DFT results

## homogeneous gas-phase silylation step NbBr5 + SiHCl3 → Nb(SiCl3)Br4 + HBr
ωB97X-D3(BJ) results
bond length r(Nb–Br) (reactant 1, reacting bond): 2.45 angstrom
Mayer bond order (MBO) of the reactive Nb–Br bond in the first reactant: 1.16
atomic charge of Nb in the first reactant from Hirshfeld population analysis: 0.61 e
reacting H-Si bond distance in reactant 2: 1.47 angstrom
Mayer bond order of the reacting H-Si bond in the second reactant: 0.94